Computed values

| crystal | symmetry | functional | remark | formation energy per atom [eV/atom] | experiment |
|---|---|---|---|---|---|
| GeMo2SnTe6 | R3 | DFT-r2SCAN | doubtful: it includes the strain energy of another functional's geometry | -0.1 | - |
| Al1 Ga2 N3 | Cm | MACE-MPA-0 (machine-learned potential) | - | -0.8 | - |
| Ge2 O6 Si1 Zr1 | Pmm2 | DFT-r2SCAN | - | -2.2 | - |
| Er2CoSn2 | C2/m | DFT-PBE | - | -0.6 | - |
| ordered Si₁.₅Ge₀.₅C | P3m1 | DFT-r2SCAN | - | 0.2 | - |
| BeSO₄ (beryllium sulphate) | F-43m | DFT-PBE | - | -1.8 | BeSO4 (tetragonal, I-4): formation enthalpy -1200.8 kJ/mol (298 K) |
| Cu2GaInS4 | I-4 | MACE-MPA-0+D3(BJ) (machine-learned potential) | - | -0.6 | - |
| Al3 Ca2 Ni1 O8 | P2₁ | PBE+U | - | -3.0 | - |